Simulation summary

Task: estimate the LDA result for the ZrSSe-on-ZrS2 bilayer, with the ZrSSe layer ordered S-Zr-Se upward, going from AbC AcB to AbC BaC stacking by sliding (sites lettered from the bottom, anions in capitals, strained to a common lattice) (remark: not checked against measurements).
Answer: peak interlayer shear stress (AbC BaC start) 226 MPa

Q: What does optB86b-vdW give for two parallel MoSi2N4 layers sliding from AbBcBbA BcCaCcB to AbBcBbA CaAbAaC registry (sites lettered from the bottom, anions in capitals) (remark: not checked against measurements)?
A: The maximum interfacial shear stress between the sliding layers is 474 MPa.

Q: What does LDA give for an antiparallel bilayer of CdI2-type ZnBr2 on ZrS2 sliding from AbC AcB to AbC BaC stacking (sites lettered from the bottom, anions in capitals, strained to a common lattice) (remark: not checked against measurements)?
A: The peak interlayer shear stress (AbC AcB start) is 351 MPa.